Simulation summary

* wurtzite ZnO, Si at the Zn position complexed with a vacancy on the Zn sublattice (Si_Zn–V_Zn), charge +1, spin 1/2, about C1 symmetry, nucleus: Zn with 4 O at 1.94 to 2.00 Å, 2.0 Å from the atom with the most spin, the higher in isotropic coupling's size of 2 such: DD-PBE0 on HSE06 geometries (remark: the isotropic part lacks core polarization) isotropic hyperfine coupling constant of ⁶⁷Zn -19.2 MHz, axial hyperfine parameter b(⁶⁷Zn) (where A∥ = a + 2b) -1.92 MHz